Simulation summary

| Compound | Symmetry | Theory | Average volume per atom [Å3/atom] |
|---|---|---|---|
| Ge₂SiC | P6̄m2, No. 187 | r2SCAN+rVV10 | 22.2 |